Simulation summary

Compound, Symmetry, Method, Remark, Result
tetragonal Sr₄PBiO, "I4mm, no. 107", HSE06, doubtful, hole effective mass (harmonic mean over directions) 0.326 m₀
hexagonal BeNaP, "P-6m2, no. 187", AM05, doubtful, hole effective mass (harmonic mean over directions) 0.603 m₀
monoclinic BiSb₃S₄TeSe, "Cm, no. 8", HSE06+D3(BJ), -, hole effective mass (harmonic mean over directions) 0.547 m₀; highest Γ-point phonon frequency of the simulation cell 273.9 cm⁻¹; mixing enthalpy with respect to Cm BiSb₃S₄Te₂ and Cm BiSb₃S₄Se₂ 3.929 meV atom⁻¹
rhombohedral AgAuF₆, "R-3, no. 148", HISS, doubtful, hole effective mass (harmonic mean over directions) 1.499 m₀
monoclinic CaOF, "C2/m, no. 12", optB88-vdW, doubtful, hole effective mass (harmonic mean over directions) 8.422 m₀
cubic InRhTiMg, "F-43m, no. 216", LDA, -, hole effective mass (harmonic mean over directions) 0.923 m₀; isotropic shear modulus μ (Hill approximation) 41.60 GPa; isotropic Young's modulus in the Voigt–Reuss–Hill (VRH) scheme 113.7 GPa; single-crystal elastic constant C11 163.9 GPa; single-crystal elastic constant C12 131.5 GPa
trigonal ScKTe₂, "P-3m1, no. 164", r²SCAN, -, hole effective mass (harmonic mean over directions) 0.311 m₀
rhombohedral Mg₄HgSTe₄, "R3m, no. 160", PBEsol, -, hole effective mass (harmonic mean over directions) 0.202 m₀; isotropic shear modulus μ (Hill approximation) 12.60 GPa; isotropic Young's modulus in the Voigt–Reuss–Hill (VRH) scheme 34.19 GPa; single-crystal elastic constant C11 60.15 GPa; single-crystal elastic constant C12 30.89 GPa
orthorhombic GaLiSeS, "I2₁2₁2₁, no. 24", rev-vdW-DF2, -, hole effective mass (harmonic mean over directions) 0.516 m₀; mixing enthalpy with respect to I-42d LiGaS₂ and I-42d LiGaSe₂ 4.626 meV atom⁻¹
rhombohedral Hg₃Mg₂STe₄, "R3m, no. 160", HLE17, doubtful: the gap is so narrow that the bands may be inverted, hole effective mass (harmonic mean over directions) 0.182 m₀
LaHgPO, P4/nmm, r2SCAN+rVV10, -, hole effective mass (harmonic mean over directions) 0.361 m₀
MgIn2GeN4, I-42m, AM05, -, hole effective mass (harmonic mean over directions) 0.269 m₀
monoclinic GaCu₂BTe₂Se₂, "C2, no. 5", TASK, -, hole effective mass (harmonic mean over directions) 0.454 m₀
rhombohedral HfOHI, "R-3m, no. 166", r2SCAN+D3(BJ), -, hole effective mass (harmonic mean over directions) 0.504 m₀
triclinic KB₃S₅, "P1, no. 1", PBEsol, doubtful, hole effective mass (harmonic mean over directions) 4.326 m₀
triclinic AlRbBr₃Cl₃, "P1, no. 1", r²SCAN, doubtful, hole effective mass (harmonic mean over directions) 6.554 m₀